Calculations on the La_Mo defect in 2H-MoSe2 with r2SCAN+rVV10 with HSE06 band edges (remark: the carriers may be the host's own; not converged with the cell's size; this method missed its lab check on levels) yield a ZPL energy for electron capture by the 0 charge state of 0.96 eV, a Franck-Condon shift dFC for capture of an electron by a center of charge 0 of 0.04 eV and a luminescence band width at 300 K for capture of an electron by the defect with charge 0 of 0.10 eV.
With one-shot HSE06 on r2SCAN+rVV10 orbitals and geometries, we obtain for an unsupported 6-cation-layer HfO2 (100) slab cleaved from the centrosymmetric orthorhombic Pbcn phase (H2O adsorbed on both surfaces at 2 per 30 Å² each, indexed to lattice parameters 4.9, 5.7 and 5.2 Å) (remark: the same calculation in r2SCAN+rVV10 missed its lab check) a surface energy (mean of both faces, relative to the crystal and free H2O at 0 K) of 0.00 J/m^2 and a reaction energy per H2O taken up by the bare film (negative if exothermic) of -1.810 eV.
With B2GP-PLYP-D3(BJ)//ωB97X-D3(BJ), we obtain for the gas-phase dissociative electron attachment e⁻ + SnF → Sn + F⁻ (remark: not checked against measurements; an atom's spin-orbit lowering may be too small) a thermodynamic energy threshold E_thr at 0 K of 1.55 eV.
Calculations on Si in place of one Cu atom 1.2 Å below the Cu(110) surface with r2SCAN+rVV10 on rescaled rev-vdW-DF2 geometries (remark: the same calculation in rev-vdW-DF2 missed its lab check on pure metals) yield a formation energy of substitutional Si on the Cu site (referenced to the elemental solids) of -0.47 eV and a segregation energy ΔE_seg referenced to a like site 3.7 Å beneath the surface (negative values favour this site) of -0.18 eV.
Calculations on RuO(OH)/Ru(0001) with r2SCAN+rVV10//rev-vdW-DF2 (remark: the same calculation in rev-vdW-DF2 missed its lab check) yield an E_form (ref. Ru(s), H2O(g), H2(g)) of 0.33 eV.
With r2SCAN+rVV10, we obtain for the perovskite compound BaTiO3 (pseudomorphic (110) layer, equibiaxial strain 0%, crystal symmetry R3m, pseudocubic axis convention a ≤ b) (remark: this method missed its lab check; the cell is polar, so this may be a frozen ferroelectric's response; r2SCAN+rVV10 missed a lab check of how strain shifts anatase's soft mode) a soft-mode frequency along the a axis of 175 cm⁻¹, a b-axis soft-mode frequency of 175 cm⁻¹, a polar soft-mode frequency ωSM along c of 176 cm⁻¹, a fractional soft-mode contribution to ε_ion along a of 0.14, a fraction of the b-axis ionic permittivity due to the soft mode of 0.14 and a soft-mode dielectric strength normalised to the sum over all polar phonons (E ∥ c) of 0.21.
With DFT-LDA, we obtain for Pca2_1 HfO2:(La,Ce) with 12.5% La and 6.25% Ce on the cation sublattice and 3.12% charge-compensating V_O on the O sublattice (fully relaxed, single Hf26La4Ce2O62 SQS) (remark: not checked against measurements; the polar phase is strongly distorted) a bulk modulus (Voigt–Reuss–Hill average) of 219 GPa and a GH of 92 GPa.
Calculations on the gas-phase reaction Ge(C5Me5)2 → Ge(C5Me5) + C5Me5 with a collision-limit estimate on PBE0-D3(BJ) (remark: not checked against measurements) yield an upper limit of log10 k∞ (k∞ in s⁻¹) at 200 °C of -4.7, an upper limit of log10 k∞ (k∞ in s⁻¹) at 300 °C of 0.0 and an upper limit of log10 k∞ (k∞ in s⁻¹) at 400 °C of 3.3.
With rev-vdW-DF2, we obtain for the reaction cyclo[CH(SiH)CHCHCHCH]* → (Cp)* + SiH* on Ni-terminated δ-Ni2Si(100) (axes b < a < c) a Si-C bond length in the transition state (breaking bond) of 2.61 Å, a modulus of the imaginary harmonic frequency of the transition structure on a rigid slab of 193 cm⁻¹, a q_ads(TS), net Bader charge of 0.11 e and a ΔZPE‡ (forward) of -0.01 eV.
With r2SCAN-D4//PBE0-D3(BJ), we obtain for the gas-phase reaction Hf(NMe2)3(dmae) → Hf(NMe2)3 + dmae (dmae: 2-dimethylaminoethoxo) (remark: not checked against measurements) a bond dissociation enthalpy at 298 K of 486.5 kJ/mol.
Calculations on RuO4 adsorbed on hydroxylated anatase TiO2(001), with 4.7 terminal OH per nm² (coverage 0.78 per nm², intact) with RPBE-D3//r2SCAN+rVV10 (remark: not checked against measurements; the real surface's reconstruction is left out) yield an energy of adsorption, negative when adsorption is favorable of -0.55 eV.
With ωB97M-V//ωB97X-D3(BJ), we obtain for the gas-phase dissociation (CH2SiH2)2⁺ → C2H7Si2 (SMILES [CH]1[SiH2]C[SiH2]1) + H⁺ (parent molecule: 1,3-disilacyclobutane) (remark: not checked against measurements) a dissociation energy at 0 K of 8.50 eV.
Calculations on the aqueous cleavage of the Ge-O bond of GeH2(SiH3)-OH (a cluster model of SiGe) by OH⁻ (extra explicit waters: 3, etchant: 1 M, mechanism: associative) with LC-ωPBE-D3(BJ)/SMD//B3LYP-D4 (remark: this method missed its lab check) yield a Gibbs free energy of activation ΔG‡ at 25 °C for the greatest climb from the reactants or any previously reached minimum of 43.9 kJ/mol and a log10 of the reaction rate per bond in 1/s from the Eyring equation at 25 °C with 1 M etchant of 5.1.
Calculations on the gas-phase ion-pair formation e⁻ + MoCpH2 → MoCpH⁺ + H⁻ + e⁻ with B2GP-PLYP-D3(BJ)//ωB97X-D3(BJ) (remark: not checked against measurements) yield a thermodynamic energy threshold E_thr at 0 K of 8.48 eV.
With B2GP-PLYP-D3(BJ)//ωB97X-D3(BJ), we obtain for the gas-phase DEA pathway from Zr(SiCl3)Cl3 to the fragment anion SiCl3⁻ and its neutral counterpart ZrCl3 (remark: not checked against measurements) a thermodynamic energy threshold E_thr at 0 K of -0.27 eV.
Calculations on an O atom (bonded to 3 In and 1 Ga; 2.78 Å from the defect) at interstitial H (charge -1; as H on metal; nearest metals In at 1.8 Å, In at 1.9 Å, Ga at 2.7 Å, Ga at 3.2 Å and In at 3.4 Å) in amorphous phase of In-Ga-Zn-O with 2:2:1 cation stoichiometry with HSE06 on r2SCAN geometries (remark: such values missed their lab check; a learned potential made the glass; usually not the lowest form at this charge) yield a C_Q(¹⁷O) of 3.33 MHz.